Relaxed structures from a DFT study of the reaction SiH3N(CH3)2* → N(CH3)2* + SiH3* on Si-terminated Mo3Si(110) precovered with 3.7 N(CH3)2 per nm²

They can include metastable forms and reference structures, such as a clean host or a free molecule. Learned potentials proposed many of the starting structures, and made any amorphous part.

A slab (C10H30Mo48N5Si24), relaxed in rev-vdW-DF2 with the first 32 atoms held:
117
Lattice="11.9807 0 0 -3.9936 11.2955 0 0 0 22.5" pbc="T T F"
Si 5.99 0 6
Si 9.984 1.412 6
Si 1.997 2.824 6
Si 5.99 4.236 6
Si -1.997 5.648 6
Si 1.997 7.06 6
Si 5.99 8.472 6
Si -1.997 9.884 6
Mo 0.499 0.706 6.865
Mo 3.494 0.706 6.865
Mo -0.499 3.53 6.865
Mo 8.486 3.53 6.865
Mo 4.493 6.354 6.865
Mo 7.488 6.354 6.865
Mo 0.499 9.178 6.865
Mo 3.494 9.178 6.865
Mo 7.987 0.706 7.729
Mo 5.99 2.118 7.729
Mo 3.994 3.53 7.729
Mo 1.997 4.942 7.729
Mo 0 6.354 7.729
Mo -1.997 7.766 7.729
Mo 7.987 9.178 7.729
Mo 5.99 10.589 7.729
Mo 1.498 2.118 8.594
Mo 10.483 2.118 8.594
Mo 6.489 4.942 8.594
Mo 9.485 4.942 8.594
Mo 2.496 7.766 8.594
Mo 5.491 7.766 8.594
Mo -1.498 10.589 8.594
Mo 1.498 10.589 8.594
Si 0.006 0.016 9.434
Si 8.001 2.836 9.437
Si -0.008 4.226 9.439
Si 4.003 5.65 9.442
Si 7.979 7.061 9.45
Si -0.001 8.482 9.442
Si 3.981 9.867 9.434
Si 3.998 1.404 9.451
Mo 9.418 0.617 10.311
Mo 6.555 0.786 10.309
Mo 5.458 3.464 10.337
Mo 2.534 3.586 10.322
Mo 1.454 6.295 10.315
Mo -1.462 6.409 10.321
Mo -2.546 9.129 10.336
Mo 6.539 9.266 10.308
Mo 0.005 2.107 11.139
Mo 9.974 3.534 11.148
Mo 3.987 7.77 11.148
Mo 2.004 9.175 11.147
Mo 1.997 0.71 11.157
Mo 7.988 4.939 11.162
Mo 5.999 6.349 11.152
Mo -0.009 10.596 11.158
Mo 0.46 4.887 12.005
Mo 3.517 4.991 12.012
Mo 8.471 7.721 12.046
Mo -0.463 7.811 12.006
Mo 4.457 2.089 12.053
Mo 7.526 2.182 12.082
Mo 4.449 10.522 12.11
Mo 7.537 10.637 12.074
Si 6.041 0.07 12.674
Si 9.945 1.343 12.657
Si 6.041 8.527 12.678
Si 2.018 2.857 12.836
Si 5.961 4.232 12.843
Si -1.956 5.665 12.839
Si 1.941 6.991 12.849
Si -1.981 9.849 12.854
H 7.468 6.131 14.442
H 0.714 0.8 14.453
N 1.606 2.701 14.545
H 9.346 3.363 14.481
N 2.234 7.402 14.543
H -0.07 11.285 14.467
N 6.108 4.529 14.577
N -1.826 5.303 14.564
N -1.767 10.051 14.6
H 3.973 6.234 14.668
H 0.59 8.697 14.671
H -0.407 2.096 14.918
C 0.635 1.737 15.024
H -1.043 7.208 14.977
H 4.222 7.959 15.046
H 2.152 9.467 15.05
H 4.971 2.83 15.081
H 2.622 4.463 15.064
C 6.733 5.71 15.144
H 8.643 8.729 15.073
C 9.696 4.096 15.221
C 3.509 7.109 15.152
C 1.564 8.526 15.153
C -0.789 10.927 15.218
H 5.998 6.503 15.379
C 1.9 3.758 15.497
C -1.341 6.293 15.507
C 5.511 3.654 15.572
C -2.684 9.467 15.564
H 2.737 0.516 15.685
H 10.509 3.642 15.816
H 0.997 4.335 15.77
H 8.866 4.306 15.92
H -3.331 10.235 16.032
H -0.235 10.388 16.01
H 0.81 1.52 16.093
H 7.25 5.457 16.085
H -0.465 5.919 16.07
H 6.287 3.217 16.231
H 4.796 4.204 16.212
H -2.128 6.555 16.242
H 3.39 6.898 16.233
H 1.4 8.343 16.233
H 2.328 3.335 16.426
H -2.126 8.964 16.374
